formula, symmetry, case, theory, remark, result
In2SeS, R3m, "sheet, 3 layers", PBE+D3(BJ), doubtful, electron affinity χ 4.5 eV
D019 Mg₃Sn (0001), -, 15.6 Å slab, DFT (PBEsol), -, E_vac − EF 3.7 eV
CdHg4Se4Te, Imm2, -, DFT (PBE), -, a 4.483 Å; lattice parameter b 4.485 Å; c-axis length 31.53 Å
AlAs₆BGa₂In₂, Cm, -, DFT (r2SCAN), -, hole conductivity effective mass (directional harmonic mean) 0.122 m₀
γ-indium monoselenide, R3m, "2D form, 2 layers thick", r2SCAN+D4, -, electron effective mass m* 0.17 m₀
ordered KBr₀.₂₅Cl₀.₇₅, Pm3̄m, -, DFT (PBEsol), -, V/N 32 Å³ per atom
Hg6S3Se2Te, P3m1, -, HSE06+D3(BJ), -, calculated highest occupied to lowest unoccupied eigenvalue gap 0.144 eV
TaW3S6Te2, P3m1, -, DFT (PBEsol), doubtful, density of states N(E) averaged over approximately EF ± 0.4 eV 0.260 states/eV per atom